- reaction of the SiGe model cluster Si(GeH3)2(OH)-GeH3 with OH⁻ and N(CH3)4⁺ in water that breaks the Si–Ge bond, 3 further explicit waters, etchant at 1 mol/L, its parts already together, associative path: LC-ωPBE-D3(BJ)/SMD//B3LYP-D4 (remark: this method missed its lab check; ωB97M-V's barriers for Ge and SiGe are far above those from measured etch rates) Gibbs energy barrier at 25 °C (largest rise from the reactants or any minimum reached first) 60.9 kJ/mol, log10 of the Eyring rate per bond in s⁻¹ (25 °C, 1 mol/L of preassociated etchant) 2.1